Calculations on amorphous Hf71Sc29 oxide with r²SCAN with HSE06's shift (remark: a learned potential made the glass) yield a calculated E$_{g}$ (Tauc) of 5.50 eV and a refractive index at 633 nm of 2.115.
Calculations on amorphous La69Hf23Sc8 oxide with r2SCAN meta-GGA (remark: a learned potential made the glass) yield an ε(0) of 24.6.
With a learned potential, we obtain for non-crystalline GeSbSe (atomic ratio Ge:Sb:Se = 33:7:60) a mass density of 4.493 g/cc, a number density of 33.87 atoms/nm³ and a mean coordination number (MCN) of 2.773.
Calculations on amorphous Hf60Al16Zr16La8 oxide with r²SCAN with HSE06's shift (remark: a learned potential made the glass) yield a calculated E$_{g}$ (Tauc) of 5.42 eV and a refractive index at 633 nm of 2.063.